Computed values

compound	symmetry	system	method	remark	result
P2W	C2/m	shear strain of +5.4% between the [100] and [010] directions	EV93	-	density of states within about 0.2 eV of the Fermi level 0.291 states/eV per atom
C3Ge2Si5	I-4m2	+1.6% (001) biaxial strain, out-of-plane dimension fixed	AM05	-	density of states within about 0.2 eV of the Fermi level 0.150 states/eV per atom
Co2NbZn	Fm-3m	-1.2% isotropic strain within the (001) plane	optB88-vdW	-	density of states within about 0.2 eV of the Fermi level 0.776 states/eV per atom; mean Fermi velocity 2.149 10⁵ m/s; spin polarisation near the Fermi level 37.47 %; largest spin moment on one atom 0.444 μB
CrB-type CoY	Cmcm	-	DFT-PBEsol	-	density of states within about 0.2 eV of the Fermi level 0.948 states/eV per atom; mean Fermi velocity 1.703 10⁵ m/s
Pb7Sn3	C2/m	+1% biaxial strain in the (001) plane	DFT (LDA)	-	density of states within about 0.2 eV of the Fermi level 0.481 states/eV per atom
BNi4P	P4/mmm	-	SCAN	-	density of states within about 0.2 eV of the Fermi level 0.466 states/eV per atom
HgP2	P63/mmc	under 4 GPa	vdW-DF	doubtful: it relaxed to a cell whose proportions differ from the given one's by over 8%	density of states within about 0.2 eV of the Fermi level 0.201 states/eV per atom
AuCu2Mg	P4/mmm	lattice fixed to that of AuAgCu2	DFT (LDA)	doubtful: it relaxed to a cell whose proportions differ from the given one's by over 8%	density of states within about 0.2 eV of the Fermi level 0.330 states/eV per atom; mean Fermi velocity 9.037 10⁵ m/s